AM05 gives Zn4Cu6VTa (I4/mmm) (remark: doubtful: it includes the strain energy of another functional's geometry) a TaCu3Zn2–VCu3Zn2 mixing energy (P4/mmm endmembers as reference) of -1.473 meV/atom.